DFT results

compound; space group; system; method; result
Fe₇Mn₆; No. 166; wavelength: 633, thickness: 10; r²SCAN; "minimum plasma energy over polarizations 0.86 eV; intermediate-to-maximum principal plasma frequency ratio 1; reflectance R at λ = 633 nm 61 %; Q_LSP (−ε′/ε″) at 633 nm 0.13; L* colour parameter 81; a* (CIE 1976 L*a*b*) 1"
Hf₂N₃Sc; No. 71; -; r²SCAN; "minimum plasma energy over polarizations 6.79 eV; intermediate-to-maximum principal plasma frequency ratio 0.98; solar-weighted absorptance of a planar surface 16 %; T_vis (daylight, 10 nm thick film) 80 %; Q_LSP (−ε′/ε″) at 633 nm 8.41; reflectance R at λ = 633 nm 94 %"